DFT results

r2SCAN+rVV10 run on polar orthorhombic (Pca21) ZrO2 with Sr on 3.12% of the cation sites and compensating vacancies on 1.56% of the O sites, clamped to the polar phase's (111) plane at -3% biaxial strain, in its own lowest orientation, one quasi-random Zr31SrO63 cell finished: effective coordination number of Sr = 6.3, mean bond length of Sr = 2.423 Å, effective coordination number of Zr = 6.6, mean bond length of Zr = 2.122 Å, effective coordination number of O = 3.3, mean bond length of O = 2.123 Å
r2SCAN+rVV10 run on tetragonal (P42/nmc) HfO2 with Sr on 3.12% of the cation sites and compensating vacancies on 1.56% of the O sites, clamped to the polar phase's (111) plane at +1% biaxial strain, in its own lowest orientation, one quasi-random Hf31SrO63 cell (remark: the tetragonal cell is distorted, and is tetragonal only on average) finished: effective coordination number of Sr = 7.8, mean bond length of Sr = 2.532 Å, effective coordination number of Hf = 6.6, mean bond length of Hf = 2.131 Å, effective coordination number of O = 3.3, mean bond length of O = 2.135 Å
r2SCAN+rVV10 run on Hf₀.₅Zr₀.₅O₂:Sr (3.12 cat%) in the monoclinic P21/c phase with compensating V_O on 1.56% of sites, clamped to the polar phase's (001) plane at -1% biaxial strain, in its own lowest orientation, one quasi-random Zr16Hf15SrO63 cell finished: effective coordination number of Sr = 5.6, mean bond length of Sr = 2.391 Å, effective coordination number of Hf = 6.6, mean bond length of Hf = 2.114 Å, effective coordination number of Zr = 6.6, mean bond length of Zr = 2.129 Å
r2SCAN+rVV10 run on monoclinic (P21/c) ZrO2 with Sr on 6.25% of the cation sites and compensating vacancies on 3.12% of the O sites, clamped to the polar phase's (111) plane at +2% biaxial strain, in its own lowest orientation, one quasi-random Zr30Sr2O62 cell finished: effective coordination number of Sr = 5.8, mean bond length of Sr = 2.414 Å, effective coordination number of Zr = 6.5, mean bond length of Zr = 2.135 Å, effective coordination number of O = 3.3, mean bond length of O = 2.137 Å